How well do first-principles methods describe CdI2-type TiBr2?

Density. Calculations give 4.55 g/cm³ with HSE06+D3 and 4.71 g/cm³ with rev-vdW-DF2. In the lab it is 4.66 g/cm³ (CdI2 type, X-ray diffraction).

Formation energy. Calculations give -1.418 eV/atom with HSE06+D3 and -1.107 eV/atom with rev-vdW-DF2. Experiment gives -402 kJ/mol, or -1.39 eV/atom (formation enthalpy, 298 K) and -402 kJ/mol, or -1.389 eV/atom (formation enthalpy, 298.15 K).